Simulation summary

1. Ru(0001) surface with a 1/4 ML p(2×2) oxygen adlayer in hcp hollow sites, surface Ru atom (bonded to 9 Ru, and to O of the adsorbate; 1.2 Å below the adsorbate-free surface's top heavy atom) beside intact adsorbed HCOOH, adsorption density 0.99 nm⁻²: r2SCAN on r2SCAN+rVV10 geometries ground-state Bader charge of Ru 0.17 e, Bader charge of Ru with the core hole (hole charge included) -0.12 e